1. RbBr3 (rubidium tribromide) (R-3m): HSE06, on the structure from r²SCAN+rVV10 electronic permittivity in HSE06 3.72
2. Na2Be(N3)N (Aea2): HSE06, on the structure from r²SCAN electronic permittivity in HSE06 3.07
3. monoclinic sodium antimony disulfide (C2/c): HSE06, on the structure from r²SCAN electronic permittivity in HSE06 6.56
4. BeC4O4 (I-4): HSE06, on the structure from r²SCAN electronic permittivity in HSE06 3.08
5. CsSbF6 (R-3): HSE06, on the structure from r²SCAN electronic permittivity in HSE06 2.00
6. Y2CO (R-3m): HSE06, on the structure from r²SCAN electronic permittivity in HSE06 11.44
7. K2Pb2Si2O7 (P-3m1): HSE06, on the structure from r²SCAN electronic permittivity in HSE06 3.27
8. zinc blende gallium arsenide: HSE06, on the structure from r²SCAN+rVV10 electronic permittivity in HSE06 10.71; vs measured: electronic permittivity 10.6 (zincblende, 300 K)